1. bcc Mo(110) / 7.5 Cl atoms per nm² / CsCl-type NiAl(110) junction, sequence from the lowest layer up, 9:6 near-coincidence of surface cells, strains within 2.5%, 16° rotation between one crystal's close-packed rows and the next's: DFT (r2SCAN) (remark: an idealized interface) mean Bader net charge q of the Cl atoms in the interfacial layer -0.67 e, d$_{min}$(Cl-Al) 2.76 angstrom, d$_{min}$(Cl-Ni) 2.26 angstrom, d$_{min}$(Cl-Mo) 2.42 angstrom
2. MgAl2 (space group I41/amd), (001) top surface, current along [100], single crystal with fully diffuse surfaces: r²SCAN + a Boltzmann size-effect model (remark: not checked against measurements; its bulk resistivity comes from a calculation that missed its lab check) thin-film resistivity at 295 K and 5 nm thickness 10.7 μΩ cm, thin-film resistivity at 295 K and 10 nm thickness 8.36 μΩ cm, thin-film resistivity at 295 K and 20 nm thickness 6.94 μΩ cm
3. splitting of surface-bound Si$_{2}$H$_{6}$ into 2 surface-bound SiH$_{3}$ fragments on iridium(111) with a pre-existing silicon coverage of 7.8 atoms per nm², 1.03 nm² of surface per periodic cell: optB88-vdW//rev-vdW-DF2 (remark: the same calculation in rev-vdW-DF2 missed its lab check on clean surfaces' barriers) forward barrier E$_{a}$,fwd, referenced to the adsorbed reactant 0.85 eV, E$_{a}$,rev (from separately adsorbed products) 2.08 eV, apparent activation barrier, referenced to the gas-phase reactant 0.43 eV
4. W(110) (clean surface), Cl atom (bonded to 3 W of the surface) of reacted MoO2Cl2 (split into ClMoO2 (on W) and Cl (on W)), adsorbed at a surface density of 0.88 × 10¹⁴ per cm²: RPBE ΔSCF on r²SCAN+rVV10 geometries (remark: its lab check passed, but had no case like this; other products may be lower) Cl 2p3/2 XPS peak position on a Fermi-referenced binding-energy scale calibrated with one measured line 199.57 eV
5. diamond cubic Si (space group Fd-3m), C on Si's site next to Pt on Si's site, charge -1, spin 1/2, about Cs symmetry, nucleus: Pt with 1 C at 2.19 Å and 3 Si at 2.34 to 2.40 Å, part of the defect and with the most spin: hybrid DFT (HSE06) (remark: transition-metal guests' couplings missed their lab check; the orbital term is left out, and may be large) axial component (A$_{∥}$ − A$_{iso}$)/2 of the ¹⁹⁵Pt hyperfine tensor 247 MHz
6. In-substituted bare GaN(10$\bar{1}$0) (single In, nearest same-type top-layer site not bonded to the reaction site), reaction NH3(g) → NH2* + H* (dissociative adsorption; NH2 goes to the Ga atom and H to the N atom) at two bonded surface atoms (bare Ga and bare N), cell cross-section 1.32 nm² parallel to the surface: r²SCAN+rVV10 ZPE correction to the apparent activation barrier, measured from the separated reactants -0.03 eV, change in the product's energy relative to the separated reactants on including ZPE 0.11 eV
7. gas-phase dissociation Cu(OEt) → Cu + OEt: ωB97M-V//ωB97X-D3(BJ) (remark: not checked against measurements; a structure keeps a stray imaginary mode) bond dissociation energy at 0 K 2.48 eV
8. Ta_Si in the TaN(001)/a-SiO$_{2}$/TaN(001) stack with 4.0 excess O per nm², site 2.2 Å from the electrode's outer plane (interface 1), 4 O neighbours, 8.0×10¹³ /cm²: DFT (r2SCAN) (remark: one site in one model; the defect moves or rebonds away from this site; includes another atom's leaving its site) Bader electron transfer from the defect to the electrode 0.53, length of the shortest bond formed by the Ta atom, with O 1.86 angstrom, net atomic charge of Ta from Bader analysis 2.97 e
9. model native oxide of Mo: a-MoO$_{3}$, 4.1 OH nm⁻², reaction [C4H9S]* + MoCl5 → Cl* + [C4H9S]MoCl4 at a full inhibitor layer of butanethiol (bound by BuSH + OH* → C4H9S* + H2O; 4.1 per nm²), cell footprint 1.46 nm²: r²SCAN+rVV10 (remark: not checked against measurements; a lower path may exist; from a constrained structure, not a true saddle; one patch of a glass that a learned potential made) apparent activation energy relative to the separated reactants 0.56 eV, energy barrier with respect to the adsorbed state 1.30 eV
10. CH$_{3}$C(C)CHC(CH)CH$_{3}$* → CH$_{3}$C(C)CHC(C)CH$_{3}$* + H* on Ru(0001): RPBE//rev-vdW-DF2 forward barrier E$_{a}$,fwd, referenced to the adsorbed reactant 0.17 eV
11. bare (111) face of Pt, one impact of a neutral 14.3 eV Xe atom, incident angle 45° (0° = normal), undeflected path 1.53 Å from one Pt and 1.54 Å from a second, both in the top layer, sample at 0 K, depths referenced to the topmost host atom, negative outward: r²SCAN molecular dynamics (remark: one trajectory, not a mean) distance of the incident particle from the nearest target atom 86.7 fs into the simulation 2.07 angstrom, distance of the incident particle from the nearest target atom 90.3 fs into the simulation 2.09 angstrom, distance of the incident particle from the nearest target atom 128.8 fs into the simulation 2.39 angstrom, distance of the incident particle from the nearest target atom 184.9 fs into the simulation 3.19 angstrom, distance of the incident particle from the nearest target atom 239.8 fs into the simulation 4.06 angstrom, distance of the incident particle from the nearest target atom 276.5 fs into the simulation 4.77 angstrom
12. gas-phase dissociative electron attachment e⁻ + Te(OH)(OiPr) → Te(OH)⁻ + OiPr: B2GP-PLYP-D3(BJ)//ωB97X-D3(BJ) (remark: not checked against measurements) E$_{th}$ (thermochemical, 0 K) 0.75 eV
13. Cu at the symmetric Σ9 (221)[1$\bar{1}$0] tilt GB in Al (fcc), interstitial solute, N/A = 1.04 nm⁻²: r²SCAN + Landauer transport (remark: this method missed its lab check on pure metals' clean boundaries; may not be converged) added area-specific resistance vs. the undoped boundary 0.015 fΩ m², ASR (area-specific resistance) 0.402 fΩ m², mean reflection coefficient for electrons 35.7 %, Landauer G/A 0.8882 ×10¹⁵ S/m²
14. gaseous SiCl4(PMe3), name: tetrachloro(trimethylphosphine)silicon: PBE0-D3(BJ)//ωB97X-D3(BJ) (remark: not checked against measurements) vertical ionization potential 9.20 eV, adiabatic ionisation potential (AIP) for forming the cation as weakly bound fragments 7.55 eV, AEA 0.73 eV, anion VDE 1.99 eV
15. amorphous multicomponent oxide with In, Ga and Zn cations in a mole ratio of 1:4:1, O atom (neighbours Ga at 1.87 Å (which has 3 O), Zn at 2.14 Å (5 O), In at 2.21 Å (5 O), In at 2.32 Å (5 O); 2.86 Å from the defect) at an O vacancy (charge +1; the missing O was bonded to 2 Ga and 1 Zn; nearest metals Ga at 1.8 Å, Ga at 1.9 Å, Zn at 2.2 Å, Zn at 3.6 Å and Zn at 3.7 Å): DFT (r2SCAN) (remark: not checked against measurements; a learned potential made the glass; this form is never the stable one in HSE06) isotropic ¹⁷O hyperfine constant a$_{iso}$ -37.2 MHz, ¹⁷O hyperfine principal value (smallest in magnitude) -26.3 MHz, ¹⁷O HFC tensor principal value of intermediate magnitude -26.5 MHz, largest-magnitude principal component of the oxygen-17 hyperfine interaction -58.7 MHz
16. decomposition of surface-bound Ru(PF$_{3}$)$_{3}$ to Ru(PF$_{3}$)$_{2}$* and PF$_{3}$* on Ru/Si-terminated CsCl-type RuSi (110): RPBE//rev-vdW-DF2 forward barrier E$_{a}$,fwd, referenced to the adsorbed reactant 1.04 eV
17. Cu(111) (clean) vs. a-SiO$_{2}$ (4.1 OH nm⁻²), initial uptake of (cyclopentadienyl)trimethoxohafnium after the inhibitor (dimethylamino)trimethylsilane (100 Pa; a full layer wherever it stays), p$_{precursor}$ = 10 Pa: transition-state theory on optB88-vdW//r²SCAN+rVV10 (no better than guessing on published processes) (remark: r2SCAN+rVV10 missed its lab check on sticking probabilities; first steps on ideal surfaces, not a film's selectivity; one patch of a glass that a learned potential made; the limits are for a further step that takes 1 s or no time; the slab has a lower form; this approach missed its lab check on selectivity; uptake on SiO2 is rough) lower bound on the orders of magnitude by which uptake is faster on Cu(111) than on SiO$_{2}$ at 150 °C 11.4, lower bound on the orders of magnitude by which uptake is faster on Cu(111) than on SiO$_{2}$ at 250 °C 7.6, log10(uptake rate on Cu(111) / uptake rate on SiO$_{2}$) at 150 °C, upper limit 13.0, log10(uptake rate on Cu(111) / uptake rate on SiO$_{2}$) at 250 °C, upper limit 11.1
18. Te vacancy filled by NH in a freestanding 2H-MoTe$_{2}$ monolayer: hybrid DFT (HSE06) (remark: a charge is only barely stable) stable charge state at midgap Fermi level 0.00 e, maximum stable charge state 0.00 e, lowest thermodynamically stable charge state -1 e
19. Rh(111) bearing 1.0 terrace F per nm², etch step *RhF2 + *F → RhF3(g) (the Rh is an adatom, and takes F from the terrace), simulation cell with a 0.99 nm² cross-section parallel to the surface: r²SCAN+rVV10 (remark: not checked against measurements; a structure isn't fully relaxed; r2SCAN+rVV10's magnetism here may be an artefact; the open-shell product is less sure) reaction energy to the separated products 4.10 eV, desorption energy of the gaseous reaction product 3.73 eV, negative of the adsorption energy of the gaseous product in its most stable adsorbed form found 3.95 eV
20. a-InGaZnO$_{4}$ (6.9 OH/nm²), Al atom (in AlClHO; bonded to O and Cl, and to 2 O of the surface) of the adsorbed product of the step O-AlCl2* + H2O → O-AlCl(OH)* + HCl (earlier: AlCl3 monomer binds at O-H and loses Cl as HCl), adsorbed at a surface density of 0.86 × 10¹⁴ per cm²: r²SCAN ΔSCF on r²SCAN+rVV10 geometries (remark: its lab check passed, but had no case like this; one small patch, and a learned potential made the glass; the surface is metastable, as it has a lower form; its calibration, in a metal, may not carry over; the product may have lower forms) binding energy E$_{b}$ of the aluminum 2p3/2 level with respect to the vacuum level of the surface without adsorbates (calibrated to one measured line) 78.57 eV
21. amorphous In-Ga-Zn oxide (In:Ga:Zn = 1:3:6), O atom (bonded to 2 In and 1 Zn; 3.27 Å from the defect) at an O vacancy holding two H (charge 0; as two H on metals; the missing O was bonded to 1 In, 1 Ga and 1 Zn; nearest metals Ga at 2.2 Å, Zn at 2.2 Å, In at 2.3 Å, Zn at 3.3 Å and Zn at 3.5 Å): LAK on r²SCAN geometries (remark: such values missed their lab check; a learned potential made the glass) nuclear quadrupole coupling constant C_Q of ¹⁷O 3.98 MHz
22. the reaction AlCl3* → AlCl2* + Cl* on Al-terminated Al3Ta(110): harmonic transition-state theory on rev-vdW-DF2 (remark: this method missed its lab check on barriers) log10(k$_{1}$/s⁻¹), forward step, T = 200 °C 7.5, log10(k$_{1}$/s⁻¹), forward step, T = 300 °C 8.5, log10(k$_{1}$/s⁻¹), forward step, T = 400 °C 9.2, base-10 logarithm of the per-site reverse rate constant in s⁻¹ at 300 °C and unit coverages 11.9, log10 of the reactive sticking probability at 300 °C 0.0
23. a-HfO$_{2}$ (6.7 OH/nm²), reaction O-H* + APTES → O-Si(OEt)2(C3H8N)* + EtOH (APTES = (3-aminopropyl)triethoxysilane), in-plane cell area 1.19 nm², pressure of the gas 10 Pa: transition-state theory on optB88-vdW//r²SCAN+rVV10 (remark: r2SCAN+rVV10 missed its lab check on sticking probabilities; one patch of a glass that a learned potential made; with estimated vibrations) E$_{a}$(from adsorbed state, 250 °C) in the Arrhenius rate law 0.93 eV, log10[k(250 °C)/s⁻¹] for the adsorbed precursor state reacting 2.8, common logarithm of the rate coefficient for the reverse process (per second) at 250 °C 1.5, log10 of the reactive sticking probability at 250 °C 0.0
24. the reaction SiH2* → SiH* + H* on Si-terminated CoSi2(111): r²SCAN+rVV10//rev-vdW-DF2 (remark: the same calculation in rev-vdW-DF2 missed its lab check) forward barrier E$_{a}$,fwd, referenced to the adsorbed reactant 0.92 eV
25. gaseous HfCl3(NMe3), name: trichloro(trimethylamine)hafnium: ωB97M-V//ωB97X-D3(BJ) (remark: not checked against measurements) AEA 0.60 eV
26. gaseous GeH2(NH2)2, name: diaminogermane: binary-encounter-Bethe (BEB) theory on Hartree-Fock orbitals with an ωB97M-V threshold (remark: not checked against measurements) electron-impact ionisation rate coefficient for Maxwellian electrons at kT = 2 eV 3e-16 m³/s, electron-impact ionisation rate coefficient for Maxwellian electrons at kT = 3 eV 2.2e-15 m³/s, electron-impact ionisation rate coefficient for Maxwellian electrons at kT = 5 eV 1.4e-14 m³/s, electron-impact ionisation rate coefficient for Maxwellian electrons at kT = 10 eV 6.8e-14 m³/s
27. β-Si$_{3}$N$_{4}$(0001) termination carrying 6.0 OH + 6.0 NH per nm², N atom (in C6H18HfN3; bonded to 2 C and Hf; one of 3 alike) of the adsorbed product of the step O-H* + Hf(NMe2)4 → O-Hf(NMe2)3* + HNMe2, adsorbed at a surface density of 0.67 × 10¹⁴ per cm²: r²SCAN ΔSCF on r²SCAN+rVV10 geometries (remark: its lab check passed, but had no case like this; the surface is metastable, as it has a lower form; the product may have lower forms) binding energy E$_{b}$ of the nitrogen 1s level with respect to the vacuum level of the surface without adsorbates (calibrated to one measured line) 403.29 eV, N 1s chemical shift referenced to the substrate's own N 1s line 0.46 eV, initial-state contribution to the N 1s core-level shift relative to the substrate peak 0.00 eV, final-state term of ΔE$_{B}$(N 1s) relative to the substrate peak 0.46 eV
28. CCNH$_{2}$(ads) → CNH$_{2}$(ads) + C(ads) on Co(0001): r²SCAN+rVV10//rev-vdW-DF2 (remark: not checked against measurements) ΔE$_{rxn}$ (species adsorbed separately) 0.70 eV
29. initially unpassivated, dimerized germanium (100) in the buckled p(2×2) structure, after taking up 1.6 HF per nm² by adsorption, reaction HF(g) → HF(surface, split or whole), simulation cell with a 1.28 nm² cross-section parallel to the surface: rev-vdW-DF2//r²SCAN+rVV10 (remark: r2SCAN+rVV10 missed its lab check on metals) average reaction energy from zero to this coverage -1.27 eV, average reaction energy from 0.8 per nm² to this coverage -1.27 eV
30. amorphous multicomponent oxide with In, Ga and Zn cations in a mole ratio of 2:1:2, O atom (bonded to 2 In and 2 Zn; 3.31 Å from the defect) at an O vacancy (charge +2; the missing O was bonded to 2 In and 2 Zn; nearest metals Zn at 1.8 Å, In at 2.3 Å, Zn at 2.9 Å, In at 2.9 Å and Zn at 3.2 Å): LAK on r²SCAN geometries (remark: such values missed their lab check; a learned potential made the glass) nuclear quadrupole coupling constant C_Q of ¹⁷O -1.27 MHz
31. pristine TiN(100), GaCl3 adsorbed, cell footprint 1.16 nm²: transition-state theory on rev-vdW-DF2//r²SCAN+rVV10 (remark: not checked against measurements; the adsorbed molecule has a nearly broken bond) Arrhenius activation energy of molecular desorption at 250 °C 3.15 eV, log10 k$_{des}$ (k$_{des}$ in s⁻¹) for desorption of the intact molecule at 150 °C -21.4, log10 k$_{des}$ (k$_{des}$ in s⁻¹) for desorption of the intact molecule at 250 °C -14.2, log10 k$_{des}$ (k$_{des}$ in s⁻¹) for desorption of the intact molecule at 350 °C -9.3, log10 k$_{des}$ (k$_{des}$ in s⁻¹) for desorption of the intact molecule at 450 °C -5.8
32. methylated amorphous SiO2 (a model of SiOCH), with 2.8 Si-CH3 and 1.4 OH per nm², carrying the product of O-H* + Ru(EtCp)2 → O-Ru(EtCp)* + EtCpH, reaction Ru(EtCp)* + H2 → RuH(EtCp)* + H* (with that H on an atom that held the fragment), cell footprint 1.45 nm²: r²SCAN+rVV10 (remark: one patch of a glass that a learned potential made; the precursor's own reaction is doubtful; the slab may have a lower form) length of the new H-O bond in the product 0.99 angstrom, length of the new Ru-H bond in the product 1.69 angstrom